Computed values

crystal & system & theory & remark & result \\
\hline
corundum (Al$_{2}$O$_{3}$) & ($\mathrm{Cu_{i}}$ + $\mathrm{Mg_{Al}}$) complex, charge 0, atom: Mg with 6 O at 1.94 to 2.09 Å, 1 Cu at 2.15 Å and 1 Al at 2.48 Å, part of the defect & HSE06 ΔSCF on r²SCAN geometries & such values missed their lab check, which had only other elements; the frozen core may make Mg's shifts 10 to 20% too large & core-level Mg 2p binding-energy shift (relative to Mg on Al's site at charge -1) 0.48 eV \\
B1 MgO & ($\mathrm{B_{Mg}}$ + $\mathrm{B_{Mg}}$) complex, charge 0, atom: Mg with 6 O at 1.97 to 2.13 Å and 1 B at 2.48 Å, 2.5 Å from the defect & PBEsol ΔSCF on r²SCAN geometries & such values missed their lab check, which had only other elements; the frozen core may make Mg's shifts 10 to 20% too large & core-level Mg 2p binding-energy shift (relative to the perfect crystal) -0.22 eV \\